Computed values

At the r2SCAN level, Ag3Al4 (No. 139) (remark: doubtful) shows a density of electronic states g(E) within roughly 0.4 eV on either side of the Fermi level of 0.281 states/eV per atom.
According to HSE06@PBE, a B dopant on a Ga site (site 3 of 3) in GaAlN2 (No. 8) (site fraction 1/9) has a calculated max. energy gap near EF of 4.266 eV and a calculated energy gap between occupied and unoccupied states of 4.266 eV.
At the PBE level, a (001) film of Ir (approximately 10 Å thick) shows a work function Φ of 5.55 eV.
At the PET-OMat-S (machine-learned potential) level, In3Ga2Al3P8 (No. 8) shows an average volume per atom of 22.8 Å³ per atom.
According to LDA, the (100) surface of MnP-type NiSi (Pnma) (10.3 Å film) has a work function Φ of 5.04 eV. In experiments on NiSi (Pnma), the work function is 4.7 eV.
According to optB88-vdW, a sheet of 24H-CdI2 (3-layer stack) has a cleavage energy of 0.25 J/m2.
According to PBEsol, a Ge dopant on a Si site (10-fold site) in Ti3NiSi4 (No. 6) (with 12.5% germanium) has a lattice parameter a of 4.982 Å, a lattice parameter b of 3.966 Å, a unit-cell parameter c of 5.785 Å, an average distance from the impurity site to the 10 nearest atoms of 2.623 Å and an atomic volume change ΔΩ/Ω0 of 0.672 %.
According to r2SCAN+rVV10, WMo2 (No. 69) has a density of electronic states g(E) within roughly 0.2 eV on either side of the Fermi level of 0.520 states/eV per atom and an average Fermi velocity of 7.630 10⁵ m/s.